With DFT (r2SCAN), we obtain for the point defect V(Si) (q = 0) in yttrium platinum silicide Y₂PtSi₃ in No. 191 (Si-rich) a defect formation energy of 2.4 eV.